Simulation summary

GGA-PBEsol run on cubic antiperovskite Ca3NSb, at p = 3 GPa (remark: without LO-TO splitting) finished: highest Γ-point phonon frequency = 346 cm-1
r²SCAN run on GaAgZnSe2S (space group P1, no. 1) finished: average volume per atom = 23.0 Å³ per atom